compound & symmetry & functional & remark & energy relative to the P-3m1 order with 0% unlike pairs [meV/atom] \\
\hline
NPbScTi & P-6m2 & DFT (LDA) & doubtful: it includes the strain energy of another functional's geometry & 11.76 \\
PtSe4Ta & P2/m & MS-B86bl & doubtful: it includes the strain energy of another functional's geometry & 93.76 \\